DFT results

crystal  symmetry  functional  shear modulus [GPa]  Young's modulus [GPa]  Poisson ratio  density [g/cm³]  hydrostatic bulk modulus [GPa]  universal anisotropy index  experimental value
CsC6HO4Cl2·2H2O  #14  r2SCAN+rVV10  8.8  23.0  0.31  2.55  17.0  3.6  -
AlTiZr2  #225  r2SCAN  41.2  109  0.32  5.30  104  2.1  -
AuInTi6  #200  r2SCAN  72.0  181  0.26  7.24  125  0.08  -
CrB-type GeY  -  r2SCAN  59.7  145  0.22  5.90  84.8  0.72  -
Ag2MgTiS4  I-4  r2SCAN  12.8  35.9  0.40  3.80  60.0  0.39  -
Ba3Cr2NbO9  #164  r2SCAN+U  107  266  0.24  6.55  172  0.13  -
Ge2O4Sn  #135  r2SCAN  28.5  75.7  0.33  5.16  72.5  6.4  -
Ba2Bi2O2Se3  C2/m  r2SCAN+rVV10  24.8  62.6  0.26  6.74  42.1  0.46  -
InTa5  #65  r2SCAN  66.0  177  0.34  15.3  180  1.2  -
B2MgNi2  #139  r2SCAN  93.9  243  0.29  5.54  194  0.47  -
C8H16Ba2O14  #2  r2SCAN+rVV10  13.2  35.1  0.33  2.63  29.8  2.6  -
MoO(SO4)  P-1  r2SCAN+U  48.2  116  0.21  3.93  45.3  4.3  -
Co2CrPd9  #123  r2SCAN  56.2  152  0.35  10.8  173  1.5  -
S4SbZr  #12  r2SCAN+rVV10  21.7  54.0  0.24  4.03  26.2  5.0  -
In5La2Pt4  #69  r2SCAN  33.2  90.1  0.36  10.8  101  0.67  -
AgCu4Sr  #65  r2SCAN  33.1  88.1  0.33  7.41  86.4  0.49  -
Al3Cu2Sr  #63  r2SCAN  54.4  132  0.22  4.47  76.4  0.35  -
C26H32Cl2N4NiO2  P-1  r2SCAN+rVV10  6.8  17.8  0.31  1.58  14.4  1.4  -
AgSc3Zn8  #156  r2SCAN  50.4  128  0.27  6.59  93.9  0.18  -
CuMg3PdY3Zn  #174  r2SCAN  25.7  68.0  0.32  4.85  64.4  1.0  -
AgMn2Pd9  #123  r2SCAN  52.4  142  0.35  10.8  161  1.2  -
ScTi2Zn6  P6/mmm  r2SCAN  70.5  172  0.22  6.29  99.9  0.14  -
Cu2La3Zn  #123  r2SCAN  22.4  59.1  0.32  6.75  54.1  0.14  -
IrNbPtTa  #47  r2SCAN  124  323  0.30  17.2  273  1.1  -
RhRuV  #194  r2SCAN  113  299  0.32  10.5  277  0.27  -
Hf2Ir3Mg2  #166  r2SCAN  56.6  149  0.32  12.8  133  0.69  -
K3BP2  C2/c  r2SCAN+rVV10  9.6  25.2  0.31  1.86  21.7  1.7  K3BP2 (monoclinic): density = 1.802 g/cm³ (single crystal, X-ray density)
C18H13Br  #2  r2SCAN+rVV10  4.1  11.0  0.33  1.57  10.7  1.8  -
MnNi7As2  I4/mmm  r2SCAN  58.2  157  0.35  8.24  169  1.7  -
AgCuCr4Se8  F-43m  r2SCAN  22.1  60.5  0.37  5.76  75.4  0.06  -
BaCaSiO4  P21/m  r2SCAN  25.9  69.1  0.33  4.23  62.9  3.7  -
Chevrel-phase CuMo3S4  #2  r2SCAN  40.5  106  0.31  5.82  87.5  0.96  CuMo3S4 (rhombohedral Chevrel phase, R-3): density = 5.82 g/cm³